DFT results

Formula; Functional; Result
sample 2 of the junction between amorphous Zr0.50Si0.50 and the underlying Si with one P atom in an interstice of the film (site 2, coordination shell of 3 Zr and 3 Si); a tunnelling model on r²SCAN (VASP, relaxed); log10(contact resistivity in ohm-cm²) -9.03
B substituting for Si in plane 2 (site 2, 4 Si neighbors) at the a-Ti0.50Si0.50/Si interface, sample 10; r²SCAN (our DFT code, unrelaxed, k points: 4); "segregation energy with respect to a bulk site -0.48 eV; electron Schottky barrier shift ΔφBn 0.383 eV"
Sn_Si in the film at the a-Ti0.50Si0.50/Si interface (sample 10, site 1, neighbors: 1 Ti, 3 Si); HSE06+SOC; "segregation energy with respect to a bulk site -0.18 eV; electron Schottky barrier shift ΔφBn -0.019 eV"
atom of germanium moving across linkage 19 (Si²⁺-O-Si⁴⁺, bond angle of 144 degrees) in model A of the interface between Si(001) and SiO2; HSE06; formation energy referenced to the atom in crystalline Si 4.71 eV
C-decorated Co Σ9(114) grain boundary (GB variant 2, interstitial sites 1 and 3 both occupied); PET-OMATPES (a learned potential, grain ang: 18, relaxed ang: 14); "grain boundary segregation energy per defect -0.63 eV; EGB 0.42 J/m^2; excess volume 0.362 Å"
P_Si at the a-Ti0.50(Si,Ge)0.50/Si0.5Ge0.5 contact (sample 12, plane 3, site 2, neighbours: 2 Ge, 2 Si); HSE06+SOC; "segregation energy with respect to a bulk site -0.68 eV; electron Schottky barrier shift ΔφBn -0.914 eV"
P hopping along Si⁴⁺-O-Si⁴⁺ in amorphous SiO2, model F (across 5: Si-O-Si 117°) with charge +1; r²SCAN (VASP, relaxed, arrangements: 3, force limit: 0.015); formation energy E_f with respect to the atom in crystalline silicon and a host of the same charge 2.48 eV
SiO release from F3Si-OSiF; CCSD(T) at the basis limit; "activation energy Ea 1.841 eV; energy change of the reaction 1.810 eV"
As_Si point defect in layer 2 of Si0.5Ge0.5/a-Ti0.62(Si,Ge)0.38 interface sample 2 (site 3, coordination environment: 1 Ti, 2 Ge, 2 Si); r²SCAN (VASP, unrelaxed, k points: 2); "segregation energy with respect to a bulk site -0.55 eV; electron Schottky barrier shift ΔφBn -0.230 eV"
Si migration along O-Si⁴⁺-O at the Si(001)/SiO2 interface (model A, around site 16, Si-O-Si angles 140° and 162°); HSE06 (VASP, on relaxed structures); site energy difference (final site minus initial site) 1.14 eV
oxygen on the (110) face of tungsten subjected to -2% strain; r²SCAN (our DFT code, four layers); "adsorption energy of atomic oxygen at 1/4 monolayer coverage -4.30 eV; energy of adsorption of additional oxygen from 1/4 up to 1/2 monolayer coverage -4.22 eV"
SiF2 release from F2(H3SiO)Si-SiF3; MP2 (Psi4, basis: jun-cc-pV(Q+d)Z); energy change of the reaction 1.245 eV
Sb for Si in plane 2 (site 4, with 1 Co and 4 Si as neighbours) at a contact of amorphous Co0.50Si0.50 on Si, sample 2; r²SCAN (VASP, relaxed, cells: 2, spin orbit: False); "segregation energy with respect to a bulk site -0.84 eV; electron Schottky barrier shift ΔφBn -0.280 eV; dopant-induced volume change 8.52 Å^3"
O* on the Mo monolayer of Mo/Ag/Au(111); BEEF-vdW (Quantum ESPRESSO); adsorption energy of atomic oxygen at 1/4 monolayer coverage -4.96 eV
atomic oxygen on the Rh monolayer supported on Pt(111); BEEF-vdW (VASP, free layers: 2, k points: 12, layers: 4); "adsorption energy of atomic oxygen at 1/4 monolayer coverage -2.32 eV; adsorbate-induced work function change at 1/4 ML 0.41 eV"
oxygen diffusion hop along the Si⁴⁺–O–Si⁴⁺ pathway in model C of amorphous SiO2 (across 14, ∠Si–O–Si = 127°); HSE06; "formation energy referenced to the atom in crystalline Si 4.69 eV; site energy difference (final site minus initial site) 0.000 eV; migration energy 1.18 eV"
(HO)3Si–OSi(OH)3 + HF; MP2 (PySCF, basis: jun-cc-pV(Q+d)Z); energy change of the reaction -0.082 eV
Ir Σ5(210) GB with Cl substituting for Ir at the expanded site; HSE06 (our DFT code, on a learned potential's structure, coarse mesh); grain boundary segregation energy per defect -2.41 eV
As for Si in plane 1 (site 2, with 2 Ti and 2 Si as neighbours) at a contact of amorphous Ti0.50Si0.50 on Si, sample 10; r2SCAN; "dopant-induced volume change -1.82 Å^3; residual energy following removal of the dopant impurity 0.00082 eV; absolute value of the volume change that persists after the dopant is removed 0.0051 Å^3"
aluminum dopant replacing germanium at site 4 of atomic plane 3 (coordinated by 3 Ge and 1 Si) at the interface between Si0.5Ge0.5 and amorphous Ti0.62(Si,Ge)0.38, sample 2; HSE06+SOC; "segregation energy with respect to a bulk site -0.7 eV; electron Schottky barrier shift ΔφBn 0.497 eV"
P for Si in plane 5 (site 1, with 4 Si as neighbours) at a contact of amorphous Hf0.50Si0.50 on Si, sample 2; r2SCAN; "dopant-induced volume change 2.00 Å^3; residual energy following removal of the dopant impurity 0.00025 eV; absolute value of the volume change that persists after the dopant is removed 0.33 Å^3"
H hopping along Si⁰-Si²⁺-O at a thick Si(001)/SiO2 interface, model G (entry 29: Si-Si 2.33 Å, Si-O-Si 138°); HSE06; formation energy referenced to the atom in crystalline Si -0.01 eV
a Σ11(113) grain boundary in Cu with its tight atom taken out, in a 2-fold cell; PET-MAD (a learned potential); "grain boundary segregation energy per defect -0.00536 eV; EGB 1.24 J/m^2; excess volume 0.535 Å"
oxygen on a monolayer of Pt on Ru(0001), after 1000 L of O2 at 400 K; kinetic Monte Carlo on the mean of r²SCAN and BEEF-vdW; O* coverage 0.00 ML